{"compound": "orthorhombic (Pca2_1) Hf0.5Zr0.5O2(001) ferroelectric capacitor with Mo(110) electrodes at zero bias", "system": "8 cation planes thick, ordered alloy, bcc Mo strained to fit the film, abrupt single-domain model, polarization counted from cubic fluorite, with V in place of all the outermost cations and 1/2 O added for each outermost cation at its top interface, at the bottom electrode", "method": "RPBE on r2SCAN+rVV10 geometries", "remark": "the same calculation in r2SCAN+rVV10 missed its lab check; sensitive to spin; includes any change in the interface's bonding", "n-type SBH difference between polarization states (away from minus toward the electrode) [eV]": 0.21}
{"compound": "MFM capacitor at V = 0 (film: Pca21 Hf0.5Zr0.5O2 (001), both electrodes: IrO2 (100) with O termination)", "system": "8 cation planes thick, ordered alloy, rutile IrO2 strained to fit the film, abrupt single-domain model, polarization counted from cubic fluorite, with 1 O added for each outermost cation at its top interface, at the top electrode", "method": "RPBE on r2SCAN+rVV10 geometries", "remark": "the same calculation in r2SCAN+rVV10 missed its lab check; carriers spilled into the film in r2SCAN+rVV10, so barriers and fields reflect a pinned band edge, not the interface; includes any change in the interface's bonding", "n-type SBH difference between polarization states (away from minus toward the electrode) [eV]": -1.16}